With WC, we obtain for tetragonal LaPt2Zn4 in P4_2/mnm (remark: doubtful: it includes the strain energy of another functional's geometry) an energy of formation of -0.64 eV/atom.